Computed values

formula; space group; theory; formation energy per atom [eV per atom]
BaCu2TiS3Se; P1; PET-OMat-S (machine-learned potential); -1.08
Sr5MgN2Sb2; I4/mmm; DFT-PBEsol; -0.94